Computed values

We ran r2SCAN meta-GGA on the (112) surface of LiCuF4 [I4/mcm] and found that its surface energy γ is 0.3 J m-2.
We ran r²SCAN+rVV10 on the (100) Cd2 Hg1 surface [I4/mmm, #139] and found that its surface energy γ is 0.7 J m-2.
We ran r2SCAN meta-GGA on the (110) potassium lutetium double tungstate surface [C2/c, #15] and found that its surface energy γ is 0.7 J m-2.
We ran r²SCAN+D4 on the (101̄) Ag4 Li2 Te3 surface [P2/c, #13] and found that its surface energy γ is 0.4 J m-2.
When the (100) caesium magnesium bromide surface [Pm3̄m, #221] is calculated with r2SCAN meta-GGA, the surface energy γ is 0.2 J m-2.
When the (022̄1) Mg1 Rb6 Sn6 Tl6 surface [R3̄, #148] is calculated with r2SCAN meta-GGA (remark: perhaps lowered by a distortion), the surface energy γ is 0.2 J m-2.
When the (001) Ba3 O12 Sc2 Sr1 Ta2 surface [P2₁/m, #11] is calculated with r2SCAN meta-GGA, the surface energy γ is 1.2 J m-2.
We ran r²SCAN+rVV10 on the (101) surface of In4Se [I4/m] (remark: perhaps lowered by a distortion) and found that its surface energy γ is 0.4 J m-2.